First-principles data

According to B3LYP-D4/C-PCM, the fifth transition state in the aqueous cleavage of the Ge-O bond of GeF3-OSi(OH)3 (a cluster model of a silicate of Ge) by HCl (3 further explicit waters, etchant at 1 mol/L, its parts already together, associative path; at this point: Ge-O breaks) has a Ge–O_LG distance (LG: leaving group) of 2.963 Å and a magnitude of the imaginary wavenumber of 36 cm-1. At the B3LYP-D4/C-PCM level, the third transition state in the aqueous cleavage of the Ge-O bond of Ge(OH)F2-OSiH3 (a cluster model of SiGe's oxide) by HF with H3O⁺ (3 further explicit waters, etchant at 1 mol/L, its parts already together, associative path; at this point: 2 H transfers) shows a Ge–O_LG distance (LG: leaving group) of 1.916 Å and a magnitude of the imaginary wavenumber of 295 cm-1.